First-principles data

ωB97X run on CsRb2MnO4 [I-42m] finished: largest local spin magnetic moment μ_spin = 1.742 Bohr magnetons